First-principles data

At the DFT (r2SCAN) level, a CoFe3(102) slab (space group P4/mmm) shows a work function of 4.89 eV. At the DFT (r2SCAN) level, the (2-1-12) surface of Ti6CN (space group P-31c) shows a work function of 3.91 eV.